Calculated properties

At the PBEsol on HSE06 geometries level, a defect pair of a sulfur dopant on a nitrogen site and a boron dopant on an aluminum site in w-AlN (charge 0, spin 1/2, about Cs symmetry, nucleus: N with 1 B at 1.60 Å and 3 Al at 1.90 to 1.93 Å, 1.6 Å from the atom with the most spin, mean of 2 alike) (remark: this charge is never the stable one) shows a ¹⁴N Fermi contact hyperfine constant of 15.5 MHz, a ¹⁴N anisotropic hyperfine constant b (A∥ = a + 2b) of 1.52 MHz, a CQ(¹⁴N) of 1.53 MHz and a spin-up minus spin-down electron count in the atom's Voronoi cell of 0.042 electrons.

At the PBEsol on HSE06 geometries level, a vanadium dopant on a boron site in c-BN (charge -1, spin 3/2, about C3v symmetry, nucleus: N with 3 B at 1.50 to 1.51 Å and 1 V at 1.86 Å, 1.86 Å from the atom with the most spin, mean of 3 alike) shows a ¹⁴N Fermi contact hyperfine constant of -2.46 MHz, a ¹⁴N anisotropic hyperfine constant b (A∥ = a + 2b) of -0.28 MHz, a CQ(¹⁴N) of -2.06 MHz and a spin-up minus spin-down electron count in the atom's Voronoi cell of 0.040 electrons.

At the PBEsol on HSE06 geometries level, a defect pair of a zinc dopant on a gallium site and an iron dopant on a gallium site in hexagonal GaN (charge -1, spin 5/2, about Cs symmetry, nucleus: N with 2 Ga at 1.91 Å, 1 Fe at 1.92 Å and 1 Zn at 2.03 Å, 1.92 Å from the atom with the most spin) shows a ¹⁴N Fermi contact hyperfine constant of 4.67 MHz, a ¹⁴N anisotropic hyperfine constant b (A∥ = a + 2b) of 0.81 MHz and a spin-up minus spin-down electron count in the atom's Voronoi cell of 0.250 electrons.

According to DD-PBE0 on HSE06 geometries, a cadmium dopant on a silicon site in beta-Si3N4 (charge 0, spin 1, about Cs symmetry, nucleus: N with 2 Si at 1.64 to 1.66 Å and 1 Cd at 2.03 Å, 3.41 Å from the atom with the most spin, mean of 2 alike) has a ¹⁴N Fermi contact hyperfine constant of 1.41 MHz, a ¹⁴N anisotropic hyperfine constant b (A∥ = a + 2b) of 1.28 MHz, a CQ(¹⁴N) of -1.61 MHz and a spin-up minus spin-down electron count in the atom's Voronoi cell of 0.049 electrons.